formula	system	functional	remark	result
NH3 adsorbed on bare TaC(100)	coverage 0.78 per nm², intact	vdW-DF2	the same calculation in r2SCAN+rVV10 missed its lab check	adsorption energy (negative if bound) -0.97 eV
HfCp(NMe2)3 adsorbed on Si0.5Ge0.5(100)-(2×1), with one H on each dimer atom	coverage 0.82 per nm², intact	ωB97M-V//r2SCAN+rVV10	not checked against measurements; one random arrangement of the alloy	adsorption energy (negative if bound) -0.81 eV
Co(0001) with adsorbed TiI4 and no other surface species or termination layer	adsorbed without dissociation, 1.19/nm²	r2SCAN+rVV10	this method missed its lab check; partly dissociated, with a bond stretched by over 18%	adsorption energy (negative if bound) -4.86 eV
Al(CH<sub>2</sub>CHCH<sub>2</sub>)Cl<sub>2</sub>/RhAl(110) with mixed Al/Rh termination	-	optB88-vdW//rev-vdW-DF2	the same calculation in rev-vdW-DF2 missed its lab check	adsorption energy E<sub>ads</sub> (negative = bound) -2.48 eV; formation energy relative to Al(s), CH<sub>4</sub>(g), HCl(g) and H<sub>2</sub>(g) -1.51 eV
Sc(acac)3 adsorbed on Al/Sc-terminated Al3Sc(111) precovered with 1.5 acac per nm²	2.03 nm² cell, acac: acetylacetonate	optB88-vdW//rev-vdW-DF2	the same calculation in rev-vdW-DF2 missed its lab check on clean surfaces	adsorption energy E<sub>ads</sub> (negative = bound) -2.75 eV; E<sub>ads</sub> − E<sub>ads</sub>(clean surface), positive if weaker 0.39 eV
CH<sub>3</sub>CN/NiSi(111) with mixed Ni/Si termination	-	rev-vdW-DF2	this method missed its lab check	adsorption energy E<sub>ads</sub> (negative = bound) -1.89 eV; formation energy taking CH<sub>4</sub>(g), NH<sub>3</sub>(g) and H<sub>2</sub>(g) as reference states 1.52 eV
HCHO adsorbed at the bare (0001) face of α-Al<sub>2</sub>O<sub>3</sub>	molecular adsorption, coverage 0.73 nm⁻²	rev-vdW-DF2//r2SCAN+rVV10	-	adsorption energy (negative if bound) -1.52 eV
SiMe3(OEt) adsorbed on dried amorphous SiO2, with strained, exposed Si and 1.4 free OH per nm²	molecular adsorption, coverage 0.69 nm⁻²	r2SCAN+rVV10	this method missed its lab check; one small patch, and a learned potential made the glass; the surface is metastable, as it has a lower form	adsorption energy (negative if bound) -1.58 eV
InMe3 adsorbed on hydroxylated bixbyite Y2O3(111), with 3.1 bridging OH per nm²	molecular adsorption, coverage 0.52 nm⁻²	HSE06-D3//r2SCAN+rVV10	not checked against measurements	adsorption energy (negative if bound) -2.07 eV
Si(nPr)(OMe)3 adsorbed on bare RuO2(110)	molecular adsorption, coverage 0.85 nm⁻²	rev-vdW-DF2	the same calculation in r2SCAN+rVV10 missed its lab check	adsorption energy (negative if bound) -2.50 eV
SiCl<sub>4</sub> over fluorinated β-Ga<sub>2</sub>O<sub>3</sub>(010) bearing F at 2.9 nm⁻² in terminal and 8.7 nm⁻² in bridging sites	molecular adsorption, coverage 0.73 nm⁻²	r2SCAN+rVV10	not checked against measurements; the surface is metastable, as it has a lower form; at best metastable, as a reacted form is lower in r2SCAN+rVV10	adsorption energy (negative if bound) -0.78 eV
F adatom on SH/H-terminated Ge(100)-(2×1) (one of each per dimer, all SH on the same side of the row)	at an adsorbate coverage of 0.78 per square nanometre	rev-vdW-DF2//r2SCAN+rVV10	not checked against measurements; a bond of the surface opens	adsorption energy (negative if bound) -3.61 eV; adsorption energy relative to ½ F<sub>2</sub> -2.43 eV
C2H5SH* on clean RuAl(110)	molecular adsorption, coverage 1.00 nm⁻²	r2SCAN+rVV10	this method missed its lab check; at best metastable, as a reacted form is lower in r2SCAN+rVV10	adsorption energy (negative if bound) -1.85 eV
Ru(Me-amd)2(CO)2 adsorbed on Ru(10-15) precovered with 5.9 CO per nm²	1.69 nm² cell, Me-amd: N,N'-dimethylacetamidinate	r2SCAN+rVV10//rev-vdW-DF2	the same calculation in rev-vdW-DF2 missed its lab check on clean surfaces	adsorption energy E<sub>ads</sub> (negative = bound) -6.19 eV
AlCl3 on a Si(100)-(2×1) slab whose dimers each hold one OH and one H, with all OH on the same side of the row	adsorbed without dissociation, 0.85/nm²	RPA+rSE@PBEsol//r2SCAN+rVV10	not checked against measurements; counts from the monomer, though the vapour can be largely dimers	adsorption energy (negative if bound) -1.98 eV
Hf(OtBu)4 adsorbed on hydroxylated monoclinic HfO2(-111), with 2.3 terminal OH and 2.3 bridging OH per nm²	molecular adsorption, coverage 0.57 nm⁻²	RPBE-D3//r2SCAN+rVV10	not checked against measurements	adsorption energy (negative if bound) -2.07 eV